Calculated properties

compound	symmetry	method	r²SCAN intraband plasma frequency with spin-orbit coupling correction, if any [eV]
Sc2TaC2	C2/c	the bands' velocities (r2SCAN, with PBEsol's spin-orbit correction)	2.72